Simulation summary

Formula & Space group & Case & Theory & Remark & Result \\
\hline
sapphire (aluminum(III) oxide) & - & Ru atom occupying an Al lattice site (RuAl), charge +1, spin 1, about C1 symmetry, nucleus: Al with 6 O at 1.83 to 2.00 Å, 2.85 Å from the atom with the most spin & HSE06 & the isotropic part lacks core polarization & a$_{iso}$(²⁷Al) 4.57 MHz; ²⁷Al dipolar hyperfine coupling b (A$_{∥}$ = a$_{iso}$ + 2b) 0.92 MHz \\
bare Al(111) & - & surface Al atom (bonded to 9 Al, and to Ta of the adsorbate; 0.1 Å below the adsorbate-free surface's top heavy atom; one of 2 alike) beside the adsorbed product of the step TaCl5 → TaCl4* + Cl*, coverage 0.91 per nm² & r2SCAN on r2SCAN+rVV10 geometries & the product may have lower forms & ground-state QTAIM charge of Al 0.28 e; Bader charge on core-ionised Al, counting the hole's positive charge -1.50 e \\
diffusion of the interstitial Cu along the Σ5 (210)[001] symmetric tilt grain boundary in rock-salt ZrN & - & - & PBEsol & not checked against measurements & energy of the defect at the boundary minus that of the same defect in bulk ZrN -7.41 eV \\
clean monoclinic ZrO$_{2}$($\bar{1}$11) surface & - & band of the symmetric C-H stretch of CH3 bonded to Si (3 modes per cell) at the reacting site after the step SiMe3(NMe2) → SiMe3* + NMe2*, 1.3 nm² supercell & PBEsol & the product may have lower forms & average length of the stretching bonds 1.104 angstrom \\
amorphous In-Ga mixed oxide with a molar In-to-Ga ratio of 2:1 & - & In atom (bonded to 6 O; 3.55 Å from the defect) at an O vacancy holding two H (charge 0; as two H on metals; the missing O was bonded to 2 In and 2 Ga; nearest metals Ga at 2.0 Å, Ga at 2.0 Å, In at 2.6 Å, In at 2.6 Å and Ga at 3.5 Å) & HSE06 on r2SCAN geometries & such values missed their lab check, which had only other elements; a learned potential made the glass & ¹¹⁵In quadrupolar coupling constant C_Q 390 MHz \\
amorphous GeSe & - & reaction Ge-Ge + H2S → Ge-SH + H-Ge of one molecule with one Ge-Ge bond, at one 2.5 Å bond picked for a low product and as typical, with the attacked Ge bonded to 3 Se and 1 Ge, and the leaving Ge to 4 Ge at angles of 82°, 107° and 112° to the bond & r2SCAN+rVV10 & a learned potential made the glass & calculated E$_{g}$(Γ) before the molecule arrives 0.94 eV; calculated cell bandgap at the Γ point with the molecule adjacent, prior to reaction 0.92 eV; calculated zone-center band gap of the transition-state supercell 0.83 eV; calculated E$_{g}$(Γ) of the product cell 1.07 eV \\
Al_Ta at the (10$\bar{1}$2) twin boundary of WC-type TaN & - & 1 solute atom per 0.69 nm² & r²SCAN & not checked against measurements & Rice-Wang strengthening energy per solute atom (positive = strengthening, negative = embrittling), solute in its most stable site on either fracture surface -1.67 eV; change in work of separation per unit area (solute at its most stable site on either fracture surface) -0.39 J/m²; fracture-surface segregation energy, lowest over the sites of both surfaces, relative to substitutional solute in bulk TaN (negative = attractive) -3.09 eV \\
CCCHCC* → CCHCC* + C* on Al/Cu-terminated θ-CuAl$_{2}$(101) & - & - & harmonic transition-state theory on r2SCAN+rVV10//rev-vdW-DF2 & the same calculation in rev-vdW-DF2 missed its lab check on barriers; the saddle has no imaginary mode on a rigid slab; the barrier may be too low, as DFT didn't follow the whole path & log10(k$_{1}$/s⁻¹), forward step, T = 200 °C -6.7; log10(k$_{1}$/s⁻¹), forward step, T = 300 °C -3.2; log10(k$_{1}$/s⁻¹), forward step, T = 400 °C -0.8 \\
In$_{2}$O$_{3}$ with an amorphous structure & - & In atom (bonded to 6 O; to 7 O without the defect; 2.39 Å from the defect) at an O vacancy holding one H (charge +1; as H on metal; the missing O was bonded to 4 In; nearest metals In at 2.0 Å, In at 2.4 Å, In at 2.5 Å, In at 2.6 Å and In at 3.4 Å) & HSE06 on r2SCAN geometries & such values missed their lab check, which had only other elements; a learned potential made the glass & ¹¹⁵In quadrupolar coupling constant C_Q 176 MHz \\
Si$_{2}$H$_{6}$* on CsCl-structured RuSi(110), Ru/Si-terminated, precovered with 14.4 Si nm⁻² & - & 0.97 nm² surface supercell & rev-vdW-DF2 & - & Bader charge on the adsorbate (net) -0.04 e; adsorption-induced work function change 0.02 eV; maximum harmonic vibrational wavenumber of the adsorbate 2152 cm-1 \\
vapor-phase conversion of GeCl$_{3}$CH$_{2}$CH$_{3}$ and Zn(C$_{2}$H$_{5}$)$_{2}$ into GeCl$_{2}$(CH$_{2}$CH$_{3}$)$_{2}$ and Zn(C$_{2}$H$_{5}$)Cl by exchange of ligands & - & - & transition-state theory with Eckart tunneling on PW6B95-D3(BJ)//ωB97X-D3(BJ) & not checked against measurements & log10 rate constant (cm3 molecule-1 s-1, 100 °C, high-P limit) -25.1; log10 rate constant (cm3 molecule-1 s-1, 200 °C, high-P limit) -23.3; log10 rate constant (cm3 molecule-1 s-1, 300 °C, high-P limit) -22.1; log10 rate constant (cm3 molecule-1 s-1, 400 °C, high-P limit) -21.2 \\
disilicon dinitride oxide & Cmc2$_{1}$ & sinoite structure, axes c < b < a, uniaxial tension along [001], other stresses relaxed & r²SCAN & - & length of the most stretched Si–N bond at 12.5% tensile strain 1.848 angstrom; length of the most stretched Si–N bond at 15% tensile strain 1.890 angstrom; length of the most stretched Si–N bond at 17.5% tensile strain 1.943 angstrom; length of the most stretched Si–N bond at 20% tensile strain 2.011 angstrom; length of the most stretched Si–N bond at 22.5% tensile strain 2.091 angstrom; length of the most stretched Si–N bond at 25% tensile strain 2.184 angstrom \\